Crystal & Symmetry & System & Functional & Result \\
\hline
GdCuSi (gadolinium copper silicide) & P6$_{3}$/mmc, #194 & - & r2SCAN meta-GGA & formation energy per atom -0.68 eV atom⁻¹ \\
cubic Laves phase NbCo$_{2}$ & - & - & MS2 & DOS within ~0.4 eV of E$_{F}$ 1.357 states/eV per atom \\
MnCrB$_{4}$ (manganese chromium boride) & P6/mmm, #191 & m/n superlattice, m = 2, n = 2 & DFT (PBEsol) & DOS within ~0.4 eV of E$_{F}$ 0.562 states/eV per atom; spin polarization P close to the Fermi level 28.93 %; largest on-site spin moment 1.729 Bohr magnetons; magnetocrystalline anisotropy energy (MAE, easy axis positive) -0.017 meV atom⁻¹; magnetocrystalline anisotropy constant K (K > 0 for an easy axis) -0.378 MJ/m³; element-resolved orbital moment for the most magnetic element -0.002 Bohr magnetons \\
Ca$_{2}$MoWO$_{8}$ (calcium molybdenum tungsten oxide) & P2/c, #13 & m/n superlattice, m = 2, n = 2 & HSE06 hybrid DFT & calculated electronic band gap 5.17 eV \\